First-principles data

Formula & Symmetry & Case & Functional & Remark & Result \\
\hline
S_Mo in free-standing monolayer 2H-MoS$_{2}$ under 2% biaxial compressive strain & - & - & dielectric-dependent range-separated hybrid r2SCAN & a charge is only barely stable; such values missed their lab check & (-/2-) double acceptor level above the valence band 2.97 eV; (-/2-) double acceptor level below the conduction band 0.05 eV; CTL (-1/-2) w.r.t. vacuum -3.61 eV \\
GaF3(01-12) at its fivefold site & - & top Ga atom (originally bonded to 5 F) carrying 1 Me2amd (the surface has 1 F fewer; Me2amd = N,N'-dimethylacetamidinate), 2.01 nm² cell & r2SCAN+rVV10 & - & Bader net atomic charge (NAC) of Ga 2.15 e; summed ligand Bader charge -0.37 e; outward movement of the Ga atom 0.31 Å; shortest bond distance from the Ga atom to the surface 1.90 Å; number of bonds still linking the Ga atom to the surface 5 \\
C interstitial at the asymmetric Σ75 (3 $\bar{4}$ 0)/(2 $\bar{1}$1 10) GB (θ = 52.2°) in CsCl-structured NiAl & - & site ranked 98 of 108 from the most stable by a learned potential, 0.81 solute atoms per nm² & LAK + Landauer transport & the same calculation in r2SCAN missed its lab check on pure metals' clean boundaries; may depend on the cell's size; may not be converged & solute-induced increase in specific grain boundary resistance 0.131 fΩ m²; area-specific resistance 0.909 fΩ m²; mean probability of electron backscattering into the (3 $\bar{4}$ 0) grain for incidence from that grain 48.1 %; mean probability of electron backscattering into the (2 $\bar{1}$1 10) grain for incidence from that grain 48.6 %; Landauer conductance per unit area 0.5319 ×10¹⁵ S/m² \\
clean tungsten (110) surface & - & reaction [C4H7O]* + MoO2Cl2 → Cl* + [C4H7O]MoO2Cl* at a full inhibitor layer of butanal (bound by butanal → C4H7O* + ½ H2; 4.0 per nm²), 1.48 nm² cell & rev-vdW-DF2//r2SCAN+rVV10 & not checked against measurements; a higher saddle may lie on the way & ΔE‡ relative to the separated reactants -0.10 eV; activation barrier from the adsorbed state 1.00 eV \\
TiCl$_{4}$ on m-ZrO$_{2}$($\bar{1}$11) bearing 2.3 singly coordinated OH, 2.3 bridging OH and 2.3 molecular H$_{2}$O per nm² & - & coverage 0.75 per nm², intact & r2SCAN+rVV10 & partly dissociated, with a bond stretched by over 18%; a bond of the surface opens & net QTAIM charge of the adsorbate -0.32 e; vacuum-level change caused by the adsorbate 0.74 eV \\
methylated amorphous SiO2 (a model of SiOCH), with 2.8 Si-CH3 and 1.4 OH per nm², carrying the product of O-H* + RuCp2 → O-Ru(C5H5)* + CpH & - & reaction Ru(C5H5)* + H2 → RuH(C5H5)* + H* (with that H on an atom that held the fragment), 1.45 nm² cell & r2SCAN+rVV10 & not checked against measurements; one patch of a glass that a learned potential made; the slab may have a lower form & activation barrier from the adsorbed state 0.98 eV; ΔE‡ relative to the separated reactants 0.48 eV; reaction energy from the separated reactants to the adsorbed products 0.38 eV \\
amorphous In-Ga-Zn-O (In:Ga:Zn = 1:3:6) & - & O vacancy (charge +1; the missing O was bonded to 1 Ga and 3 Zn; nearest metals Zn at 1.8 Å, Ga at 1.8 Å, Zn at 2.4 Å, Zn at 2.7 Å and Zn at 3.3 Å) & r2SCAN & not checked against measurements; a learned potential made the glass; this form is never the stable one in HSE06 & standard deviation of the full EPR spectrum due to In, Ga and H hyperfine splittings 56.5 mT; standard deviation of the full EPR spectrum due to In, Ga and H hyperfine splittings excluding the largest-contributing nucleus 3.6 mT; spin PR (fraction of the ~150-atom supercell) 0.052 \\
monoclinic HfO$_{2}$ & - & nearest-neighbor Al$_\text{Hf}$–F$_\text{O}$ pair, charge +1, spin 1/2, on the O site with 3 Hf at a mean 2.08 Å, about C1 symmetry, nucleus: O with 3 Hf at 2.12 to 2.21 Å and 1 O at 2.40 Å, with the most spin & PBEsol on HSE06 geometries & a lower, rearranged state exists & isotropic hyperfine interaction with the oxygen-17 nucleus -27.6 MHz; A$_{dip}$(¹⁷O) (A∥ = A$_{iso}$ + 2A_dip) -78.2 MHz; ¹⁷O NQCC -7.26 MHz; spin density integrated over the atom's Voronoi cell 0.508 electrons \\
GaP & - & Na$_\text{Ga}$ center, charge -2, no free-carrier scattering, 1e20 defects/cm³ & HSE06 (partly with r2SCAN force constants) + T-matrix and Boltzmann transport & the same calculation in r2SCAN missed its lab check on dopants that give free carriers; the defect's scattering is probably a little low & lattice thermal conductivity κ$_{L}$ at 200 K 50.5 W/(m·K); lattice thermal conductivity κ$_{L}$ at 400 K 28.6 W/(m·K); lattice thermal conductivity κ$_{L}$ at 600 K 20.6 W/(m·K) \\
Cr + Kr system (two neutral atoms in free space) & - & lowest electronic state found, relative to the separate atoms & scalar-relativistic Hartree-Fock & not checked against measurements & pair potential V(r) at r = 2 Å 3.506 eV; pair potential V(r) at r = 2.2 Å 1.858 eV; pair potential V(r) at r = 2.4 Å 1.057 eV; pair potential V(r) at r = 2.6 Å 0.649 eV; pair potential V(r) at r = 2.8 Å 0.424 eV; pair potential V(r) at r = 3 Å 0.289 eV \\
EtCpH(ads) on Ni(111) & - & EtCpH: 1-ethylcyclopentadiene & r2SCAN+rVV10//rev-vdW-DF2 & the same calculation in rev-vdW-DF2 missed its lab check on binding energies & free energy of adsorption with harmonic vibrational contributions at 200 °C and 10 Pa -0.60 eV; free energy of adsorption with harmonic vibrational contributions at 300 °C and 10 Pa -0.31 eV; free energy of adsorption with harmonic vibrational contributions at 400 °C and 10 Pa -0.02 eV \\
reaction MoO2Br2* + Si* → MoO2Br* + SiBr* on Si-terminated tetragonal MoSi2(112) precovered with 12.1 O per nm² & - & 1.24 nm² cell & harmonic transition-state theory on RPBE//rev-vdW-DF2 & the surface itself rearranges; the layer rearranges into a higher form than its reference, and a lower one may exist; it may split as it lands; the layer has a lower arrangement that the search missed; the barrier may be too high, as the path starts above the reactants' lowest state; the saddle has no imaginary mode on a rigid slab; may include a further rebuilding of the surface & log10 k$_{fwd}$ (s⁻¹ per site, unit coverages) at 200 °C -32.7; log10 k$_{fwd}$ (s⁻¹ per site, unit coverages) at 300 °C -25.1; log10 k$_{fwd}$ (s⁻¹ per site, unit coverages) at 400 °C -19.9 \\
N adsorbed on the clean a-InGaZnO$_{4}$ surface & - & coverage 0.86 per nm² & r2SCAN+rVV10 & not checked against measurements; one small patch, and a learned potential made the glass; a bond of the surface opens & adsorption energy (negative if bound) -2.28 eV; E(adsorbate/surface) − E(surface) − ½E(N$_{2}$) 2.52 eV \\
bixbyite In$_{2}$O$_{3}$ & - & O$_\text{i}$ center, charge +1, spin 1/2, about C1 symmetry, nucleus: In with 6 O at 2.13 to 2.25 Å, 4.85 Å from the atom with the most spin & HSE06 & the isotropic part lacks core polarization & isotropic part of the ¹¹⁵In hyperfine interaction -4.25 MHz; anisotropic ¹¹⁵In hyperfine interaction constant b (A∥ = a + 2b) 0.53 MHz \\
an isolated pair of neutral Mg and Ba atoms & - & lowest electronic state found, positive if the Ba end is positive & scalar-relativistic r2SCAN & - & net electric dipole at a pair distance of 1.1 Å 5.12 D; net electric dipole at a pair distance of 1.2 Å 4.93 D; net electric dipole at a pair distance of 1.3 Å 4.74 D; net electric dipole at a pair distance of 1.4 Å 4.81 D; net electric dipole at a pair distance of 1.5 Å 5.02 D; net electric dipole at a pair distance of 1.6 Å 5.30 D \\
β-Si$_{3}$N$_{4}$(0001) with mixed OH/NH termination (6.0 and 6.0 groups per nm², respectively) & - & reaction C4H12NSi* + H2O → C4H13NOSi + H* at a full inhibitor layer of bis(dimethylamino)dimethylsilane (bound by SiMe2(NMe2)2 + H* → SiC4H12N* + C2H7N; 2.0 per nm²), 1.50 nm² cell, gas at 10 Pa & transition-state theory on HSE06-D3(BJ)//r2SCAN+rVV10 & r2SCAN+rVV10 missed its lab check on layers' densities and losses; the slab has a lower form & log10 of the net rate per site in s⁻¹ at 150 °C, ignoring competing reactions -14.9; log10 of the net rate per site in s⁻¹ at 250 °C, ignoring competing reactions -12.2; log10 of the net rate per site in s⁻¹ at 350 °C, ignoring competing reactions -10.3; log10 of the net rate per site in s⁻¹ at 450 °C, ignoring competing reactions -9.0 \\
scission of surface-bound SiH$_{2}$SiH$_{2}$ to 2 surface SiH$_{2}$ on the silicon-terminated (112) facet of tetragonal WSi$_{2}$ & - & - & harmonic transition-state theory on optB88-vdW//rev-vdW-DF2 & the same calculation in rev-vdW-DF2 missed its lab check on barriers & log10 of the forward rate coefficient in s⁻¹ at 200 °C 3.2; log10 of the forward rate coefficient in s⁻¹ at 300 °C 4.9; log10 of the forward rate coefficient in s⁻¹ at 400 °C 6.1; log10 of the reverse rate constant in s⁻¹ at 300 °C, per site at unit coverages 4.9 \\
dissociative electron capture by gaseous ZrF$_{4}$ to give ZrF$_{3}$⁻ and atomic fluorine & - & - & r2SCAN-D4//ωB97X-D3(BJ) & not checked against measurements & reaction threshold energy from thermochemistry at 0 K 5.88 eV \\
the gas-phase dissociation Mo(vinyl)F5⁺ (rearranged) → MoF5 + C2H3⁺ & - & - & ωB97M-V//ωB97X-D3(BJ) & not checked against measurements; far from the other functionals & ΔE of dissociation at 0 K 1.57 eV \\
interstitial C at the coincidence interface of NiAl(110) with Si-terminated 3C-SiC(111) & - & most stable site, one solute atom per 1.16 nm², matched at 10:14 surface cells, rotated by 10.9°, SiC strained by 1.4% and -0.6% & r2SCAN & an idealized interface, with no sites tried inside the SiC & minimum C-Si distance from the solute 1.85 Å; minimum C-Ni distance from the solute 1.88 Å; minimum C-Al distance from the solute 2.02 Å; Bader charge of solute C -2.34 e; Hirshfeld spin moment of the C solute 0.00 μ_B; C solute Voronoi volume 8.9 Å3 \\
fluorinated β-Ga$_{2}$O$_{3}$(010) with 11.6 F/nm² & - & reaction Ga(acac)2* + F* + Sn(acac)2(g) → Ga(acac)3* + SnF(acac)(g) at a top Ga atom (originally bonded to 3 F and 2 O), 1.37 nm² cell & RPBE//r2SCAN+rVV10 & not checked against measurements; a state may be metastable; crowded by its periodic images; the surface is metastable, as it has a lower form & reaction energy for uptake of the ligand 1.44 eV \\
Pt & Fm-3m & Cd on Pt's site at the coherent twin boundary on (111) & PBEsol on r2SCAN geometries & not checked against measurements & segregation energy at the site closest to the fault plane (negative = bound) -0.037 eV; minimum segregation energy among sites near the fault, negative if attractive -0.063 eV \\
gaseous Fe(CO)3 & - & name: tricarbonyliron & r2SCAN-D4//ωB97X-D3(BJ) & the singlet is spin-contaminated, so the true gap is probably about twice this & electronic energy difference (singlet minus triplet) 0.44 eV \\
aqueous cleavage of the Si-O bond of Si(CH2NH2)(OH)2-OSiH3 (a cluster model of a low-k film or a silane's monolayer) by HF2⁻ & - & 3 further explicit waters, etchant at 1 mol/L, associative path & ωB97M-V/C-PCM//B3LYP-D4 & this method missed its lab check & complexation free energy at 25 °C (reactant complex minus separated reactants) -53.0 kJ/mol; relative Gibbs energy of TS1 (Si-F formation, 25 °C, separated reactants taken as zero) -30.5 kJ/mol; Gibbs energy of the addition intermediate at 25 °C measured from the isolated reactants -49.0 kJ/mol; Gibbs energy at 25 °C of the second transition state, where the silicon–oxygen bond breaks, referenced to infinitely separated reactants -9.8 kJ/mol; G(product complex) − G(separated reactants) at 25 °C -34.9 kJ/mol \\